Computed values

crystal	space group	case	experiment	theory	remark	bulk modulus B [GPa]
Na2CsSb	Fm-3m, No. 225	-	-	LDA	-	22
krypton	Fm-3m, No. 225	-	Kr (solid, Fm-3m): bulk modulus 3.44 GPa	PET-OMat-S+D3(BJ) (machine-learned potential)	-	4
BiSnRb	P63mc, No. 186	-	-	LDA	-	23
W2Ru5Ni	Amm2	-	-	r2SCAN	-	324
InPd6V	P4/mmm, No. 123	-	-	PBEsol	-	194
Ni4Sr2GeP3	Amm2, No. 38	-	-	MACE-MPA-0 (machine-learned potential)	-	39
HfHgCu2S3Se	Cm, No. 8	-	-	PET-OMAD-S (machine-learned potential)	-	73
SnFeCe3	Pm-3m, No. 221	-	-	PET-OMat-S (machine-learned potential)	-	61
ordered Ba0.75Ca0.25S	P4/mmm, No. 123	-	-	r2SCAN	-	47
ZnPtCoTi	F-43m, No. 216	-	-	PET-OMat-S (machine-learned potential)	not the ground state	173
ScRb2SbSe4	P2/m, No. 10	-	-	PBEsol	-	40
ScYS	P4/nmm, No. 129	-	-	PET-MAD-S 1.6 (machine-learned potential)	-	52
Cd2Sn2S3Se	R-3m	-	-	PET-OMAD-S (machine-learned potential)	-	65
uranium arsenide	P63/mmc, No. 194	initially wurtzite	UAs (Fm-3m): bulk modulus 90 GPa	r2SCAN	doubtful	59
Hf3Zr3Ta2N2	Fmmm	-	-	PBEsol	-	174
Ag2CoSc3	P4/mmm, No. 123	-	-	PET-OMat-S (machine-learned potential)	-	88
Fe2NiPd	P4/mmm	-	-	SevenNet-0 (machine-learned potential)	-	123
ZnAgCr4Se8	F-43m, No. 216	-	-	PET-OMat-S (machine-learned potential)	-	69
Pd5Ir3	C2/c, No. 15	-	-	PET-MAD-S 1.6 (machine-learned potential)	-	216
W2Ta3Ni	P4/mmm	-	-	EAM (force field)	-	213
Ga4BAs3Sb2	Cm, No. 8	-	-	MACE-MPA-0 (machine-learned potential)	-	61
Bi2MgO6	P-31m, No. 162	-	-	PBEsol	-	104
InNiMg5	P4/mmm, No. 123	-	-	MACE-MPA-0 (machine-learned potential)	-	43
NbS	P4/nmm	-	-	PBEsol	-	162